DFT (r2SCAN) gives In₄Y₃La₄ (No. 71) a bulk modulus B0 of 48 GPa. r2SCAN shifted to the HSE06 gap gives LiCdPuO5 (C2/c) a refractive index n at 3° from [100] (λ = 589 nm) of 2.28, a refractive index along the b axis at 589 nm of 2.29 and a refractive index at 589 nm approximately along c* of 2.33. DFT (r2SCAN) gives Pt₅CrSb (No. 123) an absorption cross section per unit volume of a small sphere in water from 400 to 700 nm of 11 μm²/μm³ and an absorption cross section per unit volume of a small sphere in water from 700 to 1350 nm of 3.8 μm²/μm³. DFT (r2SCAN) gives PtCoP (No. 129) a dNN(Co–P) of 2.20 Å and a dNN(Pt–P) of 2.27 Å.